Calculated properties

Task: estimate the DFT (r2SCAN) result for cubic RaNbO₃ (space group Pm-3m).
Answer: volume 14.2 Å³ per atom